Task: estimate the r2SCAN meta-GGA result for the pair of substitutional As on the Si site and off-centre substitutional N on the Ni site in NiSi (Pnma, #62) (MnP-type, supercell with 96 lattice sites, 3.14 Å apart after relaxation, sites 2.39 Å apart in the perfect lattice, no host neighbours in common, N next to 3 Si and 1 Ni atoms).
Answer: change in relaxation volume upon pair formation -0.7 Å^3, maximum displacement d_max of the host atoms 0.44 angstrom, Bader charge on As -0.10 e, minimum As-Ni distance 2.31 angstrom, off-center displacement of As 0.05 angstrom and Bader charge on N -2.18 e

Q: What does DFT (PBEsol) give for the band of the Hf-Cl stretch of Cl bonded to Hf (one mode per cell) at the reacting site after the step HfCl3* → HfCl2* + Cl* (earlier: HfCl4 dissociates at its bond to Cl) on clean monoclinic HfO2(-111) surface (simulation cell of 1.3 nm²) (remark: not checked against measurements; the product may have lower forms; less sure, as it couples to atoms that were held)?
A: The out-of-plane IR intensity per cell is 50 km/mol.

Q: What does TASK on r²SCAN geometries give for InN (P63mc) with C on 1.39% of the In sites (4.5×10²⁰ cm⁻³) (periodic array of neutral dopants, at the undoped r2SCAN lattice, site symmetry m, no spin-orbit coupling) (remark: not checked against measurements)?
A: The penetration of the Fermi level into the conduction band is 1.138 eV.

Task: estimate the r²SCAN+rVV10 result for the etch step *RuO3 + *Cl → RuO3Cl(g) (the Ru is an adatom, and takes Cl from the terrace) on Ru(10-10) with a terrace Cl density of 1.1 per nm² (cell area 0.92 nm²) (remark: r2SCAN+rVV10's magnetism here may be an artefact; the open-shell product is less sure).
Answer: zero-point energy correction to the reaction energy, products separated 0.00 eV

Q: What does PBE0-D3(BJ)//ωB97X-D3(BJ) give for the gas-phase protolysis SiH(N(CH3)2)3 + CH3SH → Si(N(CH3)2)3(SCH3) + H2 (remark: the same calculation in ωB97M-V missed its lab check on activation energies)?
A: The enthalpy barrier at 298 K with respect to the free reactants on the singlet potential energy surface is 153.3 kJ/mol.

Task: estimate the r²SCAN on r²SCAN+rVV10 geometries result for the reaction Si-CH3 + HBr → Si-Br + CH4 of one molecule with one Si-CH3 bond in methyl-terminated OSG (SiCOH) with Me/Si = 1.0 (Si22C22O33H66 cell) (one 1.84 Å bond taken as representative, with the attacked Si bonded to O at 1.62, 1.63, 1.63 Å and C at 1.84 Å and the leaving C bonded to 3 H and 1 Si at 111°, 111° and 111° to the bond) (remark: not checked against measurements; the glass is a bond-switching model).
Answer: encounter complex energy relative to the infinitely separated molecule and glass 0.18 eV

Q: What does HSE06 hybrid DFT give for Ge(Sb) in stibnite S3Sb2 (Wyckoff 4c, CN = 5 (S), d_avg = 2.70 Å, μi = μi(elemental phase)) (remark: not checked against measurements)?
A: The ΔHf (EF = E_VBM + Eg/2) is 0.23 eV, the most stable charge state with the Fermi level at midgap is -1 e, the formation energy at the VBM for charge state +1 is -0.30 eV and the formation energy at the VBM for charge state -1 is 1.15 eV.

Task: estimate the PBEsol on r²SCAN geometries result for interstitial Ti in WC (P-6m2) (remark: not checked against measurements).
Answer: Ti defect formation energy (reference: elemental bulk Ti) 9.19 eV

Q: What does RPBE ΔSCF on r²SCAN+rVV10 geometries give for a Hf atom (bonded to 4 N) of intact adsorbed Hf(NEt2)4 on bare Mo(110) surface (adsorbed at a surface density of 0.65 × 10¹⁴ per cm²) (remark: its lab check passed, but had no case like this; its calibration, in a metal, may not carry over; less sure for a transition metal in a compound)?
A: The Hf 4f7/2 BE (vs. EF, one-point calibration to experiment) is 15.39 eV.

Q: What does HSE06 ΔSCF on r²SCAN+rVV10 geometries give for a surface Ga atom (bonded to H and 3 O; level with the adsorbate-free surface's top heavy atom) beside reacted trisilylamine (split into H8NSi3 (on Ga and O) and H (on Ga)) on bare β-Ga2O3(010) (coverage 0.73 per nm²) (remark: its lab check passed, but had no case like this; the surface is metastable, as it has a lower form; other products may be lower)?
A: The Ga 2p3/2 CLS relative to the substrate component is 0.09 eV.

Q: What does optB88-vdW//rev-vdW-DF2 give for the reaction Co(CH2CHCH2)(CO)3* + H* → Co(CO)3* + CH3CHCH2* on Co/Si-terminated CoSi2(110) (remark: the same calculation in rev-vdW-DF2 missed its lab check; an adsorbed state has a lower form, perhaps behind a barrier; the path may rise further; only an estimate, as no saddle converged)?
A: The Ea relative to separately adsorbed reactants is 0.28 eV.

Task: estimate the r²SCAN-D4/SMD//B3LYP-D4 result for the wet-etch step in which HF in water breaks the Ge-O bond of the GeO2 cluster model Ge(OH)3-OGe(OH)3 (1 further explicit water, etchant at 1 mol/L, associative path) (remark: this method missed its lab check; in ωB97M-V/SMD it lies below a neighboring minimum, so is no barrier from that side).
Answer: TS2 free energy referenced to the free reactants (H-transfer step, T = 25 °C) 2.7 kJ/mol